{"formula": "GeS2O8", "sg": "C2/m, no. 12", "case": "P_O (site 2 of 3), site fraction 1/24", "xc": "r²SCAN+D3(BJ)-ATM", "net magnetic moment of the simulation cell (spin only) [μ_B]": 1, "maximum local spin moment [μ_B]": 0.327}